Computed values

- orthorhombic Pr2SiO4Te (Pbcm): r²SCAN mean Pr on-site force constant 164 N/m, mean Si on-site force constant 691 N/m, mean O on-site force constant 256 N/m, mean Te on-site force constant 94 N/m
- orthorhombic BiCuO3 (Pnma): r²SCAN mean Bi on-site force constant 200 N/m, mean Cu on-site force constant 429 N/m, mean O on-site force constant 204 N/m
- CsCl-type PrHg: r²SCAN mean Pr on-site force constant 62 N/m, mean Hg on-site force constant 37 N/m
- rhombohedral Rb3Sc3ThTe8 (R-3m): r²SCAN+rVV10 mean Rb on-site force constant 29 N/m, mean Sc on-site force constant 88 N/m, mean Th on-site force constant 143 N/m, mean Te on-site force constant 79 N/m
- tetragonal ordered Cu3Ta0.5Nb0.5Te4 (P-4m2): r²SCAN+rVV10 mean Cu on-site force constant 81 N/m, mean Ta on-site force constant 283 N/m, mean Nb on-site force constant 277 N/m, mean Te on-site force constant 140 N/m
- norbergite-type Fe3BO6: r²SCAN+U mean Fe on-site force constant 262 N/m, mean B on-site force constant 436 N/m, mean O on-site force constant 261 N/m
- trigonal BaBiRuO6 (P312): r²SCAN mean Ba on-site force constant 74 N/m, mean Bi on-site force constant 414 N/m, mean Ru on-site force constant 545 N/m, mean O on-site force constant 180 N/m
- hexagonal ZrRhSn (P-62c): r²SCAN mean Zr on-site force constant 121 N/m, mean Rh on-site force constant 141 N/m, mean Sn on-site force constant 166 N/m
- 2H-LiNbS2: r²SCAN mean Li on-site force constant 34 N/m, mean Nb on-site force constant 323 N/m, mean S on-site force constant 178 N/m
- rhombohedral YInSe3 (R3m): r²SCAN+rVV10 mean Y on-site force constant 133 N/m, mean In on-site force constant 137 N/m, mean Se on-site force constant 106 N/m
- orthorhombic K2PbO3 (potassium metaplumbate) (Cmc21): r²SCAN mean K on-site force constant 43 N/m, mean Pb on-site force constant 342 N/m, mean O on-site force constant 130 N/m
- barium gadolinium niobate double perovskite (I4/m): r²SCAN mean Ba on-site force constant 87 N/m, mean Gd on-site force constant 239 N/m, mean Nb on-site force constant 413 N/m, mean O on-site force constant 150 N/m
- rhombohedral Zr3NbC4 (R-3m): r²SCAN mean Zr on-site force constant 277 N/m, mean Nb on-site force constant 202 N/m, mean C on-site force constant 207 N/m
- G-phase Sc6Co16Si7: r²SCAN mean Sc on-site force constant 128 N/m, mean Co on-site force constant 180 N/m, mean Si on-site force constant 174 N/m
- rhombohedral TaCo3 (R-3m): r²SCAN mean Ta on-site force constant 187 N/m, mean Co on-site force constant 170 N/m
- Sc2SeS2 (Immm): r²SCAN mean Sc on-site force constant 127 N/m, mean Se on-site force constant 97 N/m, mean S on-site force constant 124 N/m